When K$_6$LiMg$_4$AlSb$_2$As$_4$ [C222] is calculated with r²SCAN+rVV10, the E$_f$ is -0.78 eV per atom.

When ordered Rb$_{0.5}$Na$_{0.25}$Li$_{0.25}$CaI$_3$ [C2/m] is calculated with HSE06, the theoretical energy gap is 4.96 eV.